Simulation summary

Calculations on WO₂ adsorbed on Si-terminated t-WSi₂(112) with RPBE//rev-vdW-DF2 (remark: the same calculation in rev-vdW-DF2 missed its lab check; the surface itself rearranges) yield a chemisorption or physisorption energy (negative if bound) of -4.90 eV and a formation energy w.r.t. W(s) + H₂O(g) + H₂(g) of -1.11 eV.